- orthorhombic CsCuSe (Cmcm): DFT-HSE06 enthalpy of formation -0.88 eV per atom